DFT results

When the Y_Sn-Y_Sn complex in tetragonal SnO (charge state +2) is calculated with r²SCAN (remark: such values missed their lab check, which had only other elements), the defect-induced change in the 3d binding energy of one tin atom 1.7 Å from the center of the defect (initial-state model, relative to the perfect crystal) is 0.27 eV, the defect-induced change in the 3d binding energy of one tin atom 3.5 Å from the center of the defect (initial-state model, relative to the perfect crystal) is 0.49 eV, the defect-induced change in the 3d binding energy of one tin atom 3.9 Å from the center of the defect (initial-state model, relative to the perfect crystal) is 0.43 eV, the defect-induced change in the 3d binding energy of one tin atom 4.7 Å from the center of the defect (initial-state model, relative to the perfect crystal) is 0.44 eV and the defect-induced change in the 3d binding energy of one tin atom 5.5 Å from the center of the defect (initial-state model, relative to the perfect crystal) is 0.40 eV.